At the DFT-r2SCAN level, Ta3O7F [Cmm2] (gap: HSE06, wavelength: 450, thickness: 500) shows a calculated Kane energy of the transition across the least direct gap of 0.01 eV.